Si: silicon with 3 B added and 4 Si removed, in charge state −1, structure a0a5e8 | PBEsol | energy relative to the initial configuration 0.01 eV